Computed values

TiNbVIr (space group F-43m), (110) surface, 8.7 Å film by LDA -> DOS within ~0.2 eV of E$_{F}$ 1.074 states/eV per atom
As$_{2}$Ca$_{2}$Pt (space group C2/m, #12), (110)-oriented surface, 7.9 Å thin film by LDA (remark: doubtful: it includes the strain energy of another functional's geometry) -> surface energy σ 1.09 J/m^2
C$_{3}$Ta$_{2}$W (space group I4/mmm, #139), (001)-oriented surface, 6.6 Å thin film by HSE03 -> DOS within ~0.2 eV of E$_{F}$ 0.347 states/eV per atom
Nb5Ge3 (space group Fmmm), Be substituting for Ge (10-fold site), 1 in 12 by HSE06 -> DOS within ~0.4 eV of E$_{F}$ 0.283 states/eV per atom
O$_{4}$Sc$_{2}$Zn (space group R3m, #160), N$_\text{O}$ (site 2 of 4), 1 in every 16 substituted by LDA (remark: doubtful: it includes the strain energy of another functional's geometry) -> substitutional energy 5.42 eV
MnPt$_{3}$Sb$_{8}$ (space group R-3, #148), (0001)-oriented surface, 7.4 Å thin film by r²SCAN (remark: not the ground state) -> WF 4.59 eV
AlAu$_{4}$Pd (space group Amm2, #38), (010)-oriented surface, 6.0 Å thin film by HISS+SOC (remark: doubtful) -> DOS within ~0.2 eV of E$_{F}$ 0.204 states/eV per atom
WPt12 (space group Im-3), (001) surface, 3.7 Å film by r²SCAN -> DOS within ~0.2 eV of E$_{F}$ 1.510 states/eV per atom